DFT results

Calculations on Hf substituting for Zr in ZrInSeS (space group R3m) (1 in 7) with r2SCAN (remark: doubtful: the cells may differ in a second way, such as a distortion that only some of them made, so their differences needn't come from the stated change) yield a density of electronic states g(E) within roughly 0.4 eV on either side of the Fermi level of 0.381 states/eV per atom. Calculations on S2 Se6 Ta1 W3 (space group P-6m2) with rVV10 yield a density of electronic states g(E) within roughly 0.4 eV on either side of the Fermi level of 0.185 states/eV per atom, a polycrystalline shear modulus in the Voigt-Reuss-Hill approximation of 30.90 GPa, a modulus of elasticity (Hill average) of 77.48 GPa, an elastic stiffness constant C11 of 175.5 GPa, an elastic stiffness constant C12 of 46.58 GPa and an elastic stiffness constant C13 of 12.76 GPa. With WC, we obtain for a C-for-N substitution (CN) (site 7 of 8) in Hf6 N8 Nb1 Zr1 (space group P3m1) (12.5% C-doped) a density of electronic states g(E) within roughly 0.4 eV on either side of the Fermi level of 0.260 states/eV per atom. With AM05, we obtain for neutral antisite Cr on the Ti sublattice (CrTi) in Cr2 Mn1 Ti1 (space group F-43m) (32-site supercell) a density of electronic states g(E) within roughly 0.4 eV on either side of the Fermi level of 0.694 states/eV per atom. With HSE06+D3(BJ), we obtain for a Sb-for-Ta substitution (SbTa) (site 3 of 4) in Mo1 Se10 Ta4 (space group Cm) (1 out of 12) (remark: doubtful: the cell isn't fully relaxed) a density of electronic states g(E) within roughly 0.4 eV on either side of the Fermi level of 0.373 states/eV per atom. Calculations on a neutral W vacancy (next to 6 Mo and 2 W) in Nb2W5Mo5 (space group C2/m) (36-atom cell) with vdW-DF-C09 yield a density of electronic states g(E) within roughly 0.4 eV on either side of the Fermi level of 0.590 states/eV per atom. Calculations on Ni3 Rh1 Se8 (space group P-3m1) with r2SCAN+rVV10 yield a density of electronic states g(E) within roughly 0.4 eV on either side of the Fermi level of 0.361 states/eV per atom. With HSE06, we obtain for Ag2 Ga2 La3 Ni1 Sn1 (space group Amm2) a density of electronic states g(E) within roughly 0.4 eV on either side of the Fermi level of 0.512 states/eV per atom. Calculations on Sc7Ge2Te2 (space group Imm2) with r2SCAN yield a density of electronic states g(E) within roughly 0.4 eV on either side of the Fermi level of 0.883 states/eV per atom. With HSE06, we obtain for a Fe-for-Rh substitution (FeRh) in Ir6 Rh1 Ti1 (space group Fm-3m) (1 out of 4) a density of electronic states g(E) within roughly 0.4 eV on either side of the Fermi level of 0.580 states/eV per atom, a spin polarisation in the vicinity of the Fermi level of -10.00 % and a largest local magnetic moment (spin contribution) of 3.576 μ_B. With r2SCAN, we obtain for a neutral vacant In site (VIn) (site 2 of 3) in Cu2 Ga1 In3 (space group P-4m2) (24-site supercell) a density of electronic states g(E) within roughly 0.4 eV on either side of the Fermi level of 0.354 states/eV per atom. With LDA, we obtain for V substituting for Mo (6-fold site) in tetragonal Mo5Si3 (space group I4/mcm) (10% V) a density of electronic states g(E) within roughly 0.4 eV on either side of the Fermi level of 0.630 states/eV per atom. Calculations on As2 Te5 (space group C2/m) with r2SCAN yield a density of electronic states g(E) within roughly 0.4 eV on either side of the Fermi level of 0.131 states/eV per atom. With r2SCAN+SOC, we obtain for a 2D form of Ir1 Ni3 Se8 a density of electronic states g(E) within roughly 0.4 eV on either side of the Fermi level of 0.411 states/eV per atom. Calculations on a Co-for-Hf substitution (CoHf) (6-fold site) in Ge2 Hf3 (space group P4/mbm) (8.33% Co-doped) with r2SCAN+SOC yield a density of electronic states g(E) within roughly 0.4 eV on either side of the Fermi level of 0.582 states/eV per atom. Calculations on Rh8 W1 (space group I4/mmm) with HSE06 yield a density of electronic states g(E) within roughly 0.4 eV on either side of the Fermi level of 0.637 states/eV per atom. Calculations on Cd substituting for Au (5-fold site) in Sr2Au3Ga4Bi (space group C222) (1 in 9) with PBEsol yield a density of electronic states g(E) within roughly 0.4 eV on either side of the Fermi level of 0.367 states/eV per atom. Calculations on Pd5CuIn2 (space group Pbam) with HSEsol yield a density of electronic states g(E) within roughly 0.4 eV on either side of the Fermi level of 0.232 states/eV per atom. With HSE06, we obtain for Ti substituting for Nb (14-fold site) in Nb3N (space group Pnma) (1 in 24) a density of electronic states g(E) within roughly 0.4 eV on either side of the Fermi level of 0.378 states/eV per atom. Calculations on In3 Ru1 Y2 (space group P6₃/mmc) with HSE06 yield a density of electronic states g(E) within roughly 0.4 eV on either side of the Fermi level of 0.412 states/eV per atom. Calculations on Hf4 Mg1 N5 (space group I4/m) with AM05 yield a density of electronic states g(E) within roughly 0.4 eV on either side of the Fermi level of 0.205 states/eV per atom. Calculations on Au9 Pd1 Pt2 (space group P4/mmm) with HSEsol yield a density of electronic states g(E) within roughly 0.4 eV on either side of the Fermi level of 0.278 states/eV per atom. Calculations on a Zn-for-As substitution (ZnAs) (9-fold site) in As4 Ca1 Pd6 (space group P-6m2) (1 out of 12) with vdW-DF3-opt2 yield a density of electronic states g(E) within roughly 0.4 eV on either side of the Fermi level of 0.499 states/eV per atom. With HSE06, we obtain for B2 Ca1 Pt8 Sr1 (space group P-31m) a density of electronic states g(E) within roughly 0.4 eV on either side of the Fermi level of 0.371 states/eV per atom.